Experimentally, InAs (F-43m) has an ionisation energy of 5.42 eV. Within HSE06, a (10-10)-oriented WZ InAs surface (14.9 Å thin film) is found to have a valence band maximum below the vacuum level of 5.21 eV. a (100)-oriented ScTaO<sub>4</sub> surface in I-4m2 (3.9 Å thin film) was studied in PBEsol, where its valence band maximum below the vacuum level equals 7.36 eV. a (11-20)-oriented NaBiSSe surface in R3m (6.2 Å thin film) was studied in revPBE, where its valence band maximum below the vacuum level equals 4.58 eV. Within PBEsol, the (0001) surface of beta-Si3N4 in P63/m (7.3 Å film) is found to have a valence band maximum below the vacuum level of 5.81 eV. Within PBEsol, a (10-10)-oriented InAlO<sub>3</sub> surface in P6<sub>3</sub>/mmc (11.3 Å thin film) is found to have a valence band maximum below the vacuum level of 5.66 eV. a (010)-oriented β-NbNO surface (5.0 Å thin film) was studied in r2SCAN, where its valence band maximum below the vacuum level equals 3.25 eV. In experiments on InSb (F-43m), the ionisation energy is 4.77 eV. Within HSE06, the (11-20) surface of wurtzite InSb in P63mc (6.9 Å film) is found to have a valence band maximum below the vacuum level of 5.29 eV. A sheet of Ga<sub>6</sub>Te<sub>3</sub>SeS<sub>2</sub> was studied in LDA (remark: doubtful), where its valence band maximum below the vacuum level equals 5.01 eV. Within PBEsol, a (100)-oriented LaCuOSe surface in P4/nmm (8.0 Å thin film) is found to have a valence band maximum below the vacuum level of 3.66 eV. a (100)-oriented ordered Ga<sub>0.8</sub>Al<sub>0.2</sub>Sb surface in Imm2 (8.7 Å thin film) was studied in revTPSS, where its valence band maximum below the vacuum level equals 4.62 eV. a (11-20)-oriented InBNP surface in P3m1 (5.1 Å thin film) was studied in HSE03, where its valence band maximum below the vacuum level equals 5.29 eV. a (11-20)-oriented ordered In<sub>0.5</sub>Ga<sub>0.5</sub>As surface in P3m1 (8.3 Å thin film) was studied in r2SCAN, where its valence band maximum below the vacuum level equals 5.38 eV.